Calculated properties

Crystal  Space group  Functional  Remark  Electronic heat conductivity λe at 300 K by the Wiedemann–Franz–Lorenz law [W m⁻¹ K⁻¹]  Pugh's ratio B/G  Speed of longitudinal sound waves [km s⁻¹]  Transverse elastic wave velocity vt [km s⁻¹]  Average elastic wave velocity vm [km s⁻¹]  θD [K]  κph,min [W m⁻¹ K⁻¹]
Zr6ZnTe2  P-62m  DFT (r2SCAN)  metallic, and in good metals electrons carry most of the heat  8.7  2.07  5.07  2.75  3.07  327  0.75
Ru2GaP  P4/mmm  DFT (r2SCAN)  metallic, and in good metals electrons carry most of the heat  100  2.72  6.11  3.03  3.40  432  1.2